First-principles data

the aqueous cleavage of the Si-H bond of Si(OSiH3)(SiH3)(OH)-H (a cluster model of silicon with oxygen) by HF2⁻, 3 further explicit waters, etchant at 1 mol/L, associative path / ωB97M-V/C-PCM//B3LYP-D4 (remark: this method missed its lab check) / ΔG of the reactant complex vs. separated reactants (25 °C): 23.7 kJ/mol / free energy of the Si–F bond-forming transition state TS1 relative to the isolated reactants at 25 °C: 40.6 kJ/mol / Gibbs energy of the addition intermediate at 25 °C measured from the isolated reactants: 30.2 kJ/mol / Gibbs free energy of TS2 (Si–H bond cleavage with H transfer) relative to the separated reactants at 25 °C: 44.9 kJ/mol / Gibbs free energy of the product complex relative to the separated reactants at 25 °C: -80.3 kJ/mol
elementary step CH₂C(O)O* + * → CH₂* + CO₂* on Mo(111) / RPBE//rev-vdW-DF2 / activation energy from the adsorbed reactant: 1.27 eV
a-InGaZnO₄ (low density, 5.24 g/cc), Zn atom (bonded to 3 O; to 4 O without the defect; 1.80 Å from the defect) at an O vacancy holding one H (charge -1; as H on metal; the missing O was bonded to 2 In and 2 Zn; nearest metals In at 1.7 Å, Zn at 1.8 Å, In at 2.1 Å, Zn at 2.3 Å and Ga at 3.4 Å) / HSE06 on r2SCAN geometries (remark: such values missed their lab check; a learned potential made the glass; it may ionize in a larger cell; metals trap two of the electrons, and in HSE06 such forms are almost never as stable as charge +1; the sign means little, as η is near 1) / ⁶⁷Zn NQCC (C_Q): 27.0 MHz
freestanding HfO₂ membrane with (010) faces and 6 cation layers, derived from the antipolar orthorhombic Pbca polymorph, planes indexed using lattice constants 10.0, 5.2, 5.0 Å, after adsorption of 5 H₂O on each face of the 50 Å² cell / one-shot HSE06 on r2SCAN+rVV10 orbitals and geometries (remark: the same calculation in r2SCAN+rVV10 missed its lab check) / surface energy σ (mean of both faces, relative to the crystal and free H2O at 0 K): -0.14 J m⁻² / adsorption energy per H₂O relative to the bare film (negative if favorable): -1.191 eV
reaction Ru(cymene)(chd)(g) + (CH3)3CNH2(g) → Ru(s) + C6H6(g) + 13/2 C2H4(g) + HCN(g), chd: 1,3-cyclohexadiene, cymene: p-cymene / CCSD(T) with measured sublimation enthalpies / enthalpy of reaction at 298 K: 5.74 eV
Si-terminated MoSi₂(101̄1) slab (hexagonal bulk structure) with SiHF adsorbed / rev-vdW-DF2 / q_Bader(ads): -0.02 e / work function change upon adsorption at one adsorbate per 1.07 nm²: 0.12 eV / highest adsorbate normal-mode frequency (harmonic approximation): 2109 cm^-1
LuNi₄Sn [F4̄3m], r2SCAN-optimized geometry / PBEsol + Boltzmann transport with a constant mean free path (remark: not checked against measurements) / transverse Lorentz-force magnetoresistance Δρ/ρ (mean over three axes, B × MFP = 100 T nm): 2.2 % / transverse Lorentz-force magnetoresistance Δρ/ρ (mean over three axes, B × MFP = 1000 T nm): 45 % / orbital Δρ∥/ρ0 averaged over three axes at Bℓ = 100 T·nm: 1.2 % / orbital Δρ∥/ρ0 averaged over three axes at Bℓ = 1000 T·nm: 21 %
AlN in the NaCl (B1) structure containing 4.17% lithium and 4.17% vanadium on the metal sites, fully relaxed Al₄₄Li₂V₂N₄₈ supercell, one special quasi-random structure / r2SCAN+rVV10 / mean atomic charge of Al from Bader analysis: 2.54 e / mean atomic charge of V from Bader analysis: 2.06 e / mean atomic charge of Li from Bader analysis: 0.88 e / mean atomic charge of N from Bader analysis: -2.45 e
a free-standing (011) film of 8 cation layers cut from polar orthorhombic (Pca21) ZrO2, polar axis c, with 1 × (OH⁻ added on the positive face and H⁺ added on the negative face) per 38 Å² cell / r2SCAN+rVV10 (remark: not checked against measurements) / surface energy σ (mean of both faces, relative to the crystal and free H2O at 0 K): 1.34 J m⁻² / total energy referenced to the bulk monoclinic (P21/c) crystal and isolated H₂O molecules at T = 0 K: 430.0 meV per cation / parent-crystal ΔE vs. bulk monoclinic (P21/c): 34.8 meV per cation
Si vacancy with added 3 H near the interface of SiO2 on Si(001) (model 3), 3.4 Å from interface 1 on the Si side / TASK (remark: one site in one model; the same calculation in HSE06 missed its lab check) / (0/-1) charge transition level above the Si VBM: 0.76 eV
AlHF₂ adsorbate on RuAl(100), Al-terminated / detailed balance with unit sticking on optB88-vdW//rev-vdW-DF2 (remark: the same calculation in rev-vdW-DF2 missed its lab check on binding energies) / log10 of the rate constant for desorption in s⁻¹ at 200 °C: -8.0 / log10 of the rate constant for desorption in s⁻¹ at 300 °C: -3.6 / log10 of the rate constant for desorption in s⁻¹ at 400 °C: -0.5
bare β-Ga2O3(010), surface O atom (bonded to H and 2 Ga; 0.1 Å below the adsorbate-free surface's top heavy atom) beside reacted acetic acid (split into C2H3O2 (on Ga) and H (on O)), coverage 0.73 per nm² / r2SCAN ΔSCF on r2SCAN+rVV10 geometries (remark: its lab check passed, but had no case like this; the surface is metastable, as it has a lower form; other products may be lower) / BE(O 1s) relative to E_vac of the surface prior to adsorption (single-line experimental calibration): 538.59 eV / ΔBE(O 1s) vs. the substrate peak: 2.25 eV / O 1s XPS shift due to initial-state effects, measured from the substrate's own peak: 1.32 eV / final-state contribution to the O 1s core-level shift relative to the substrate peak: 0.93 eV
BHI2 adsorbed on Cu(111) / r2SCAN+rVV10//rev-vdW-DF2 (remark: the same calculation in rev-vdW-DF2 missed its lab check on binding energies; some starts fell apart, so it may be short-lived) / harmonic Gibbs free energy of adsorption at 10 Pa and 200 °C: 0.38 eV / harmonic Gibbs free energy of adsorption at 10 Pa and 300 °C: 0.63 eV / harmonic Gibbs free energy of adsorption at 10 Pa and 400 °C: 0.88 eV
isolated neutral S–Hg atom pair, energetically lowest electronic state obtained / scalar-relativistic r2SCAN / energy separation of the two lowest-lying electronic configurations found at an internuclear distance of 0.7 Å: 0.14 eV / energy separation of the two lowest-lying electronic configurations found at an internuclear distance of 2 Å: 0.75 eV / energy separation of the two lowest-lying electronic configurations found at an internuclear distance of 2.2 Å: 0.22 eV / energy separation of the two lowest-lying electronic configurations found at an internuclear distance of 2.4 Å: 0.24 eV
disilicon dinitride oxide (Si₂N₂O) [Cmc2₁], hydrogen interstitial paired with an oxygen antisite on the nitrogen site, charge +1, spin 1/2, about C1 symmetry, nucleus: O with 2 Si at 1.61 to 1.62 Å, 2.42 Å from the atom with the most spin / HSE06 (remark: this charge is never the stable one) / ¹⁷O HFC principal value Aii (lowest in magnitude): -13.1 MHz / ¹⁷O principal hyperfine coupling constant (middle by magnitude): -13.1 MHz / oxygen-17 hyperfine interaction tensor eigenvalue farthest from zero: -24.4 MHz / core-polarisation term of the isotropic ¹⁷O HFCC: 2.55 MHz
Ni adatom on bare AlN(101̄0) / transition-state theory on PBEsol with r2SCAN+rVV10's prefactor (remark: the same calculation in r2SCAN+rVV10 missed its lab check on barriers; functionals disagree on its spin) / surface-diffusion hop rate per path, second-lowest-barrier direction, 25 °C: 9.3e-14 s⁻¹ / surface-diffusion hop rate per path, second-lowest-barrier direction, 100 °C: 1.6e-08 s⁻¹ / surface-diffusion hop rate per path, second-lowest-barrier direction, 250 °C: 0.014 s⁻¹ / surface-diffusion hop rate per path, second-lowest-barrier direction, 400 °C: 29 s⁻¹